When anatase HfO2 is calculated with DFT-r2SCAN (remark: doubtful: it includes the strain energy of another functional's geometry), the relative total energy (Pca21 phase taken as zero) is 17.18 meV atom⁻¹.